Calculated properties

Crystal	Method	Remark	Surface energy [J/m²]
chalcopyrite ZnSnP<sub>2</sub>(001)	r²SCAN	may be polar	1.06